Calculated properties

| Crystal | Space group | Method | Result | lab value |
|---|---|---|---|---|
| trigonal HfNb₃Ti₂N₆ | P3m1 | PET-OMAD-S (machine-learned potential) | bulk modulus B_0 270 GPa | - |
| LuFeO3 | R-3c | LDA | magnetic moment 0.6 Bohr magnetons per atom | LuFeO3 (orthoferrite, Pnma): saturation moment per atom 0.0108 μB (in a saturating field, weak ferromagnetic moment of canted antiferromagnet) |